DD-r2SCAN run on monoclinic hafnium dioxide in P2₁/c, no. 14, Nb–Mg defect pair (Nb_Hf–Mg_Hf), most stable configuration of each charge state (remark: not checked against measurements) finished: lowest principal value of the defect elastic dipole, q = -1, Fermi energy at the valence-band maximum (expansion positive) = -9.0 eV, intermediate principal value of the elastic dipole tensor (positive = expansive) for charge state -1, Fermi level at the VBM = -5.0 eV, largest principal value of the elastic dipole tensor in charge state -1 with the Fermi level at the VBM (positive for lattice expansion) = -1.5 eV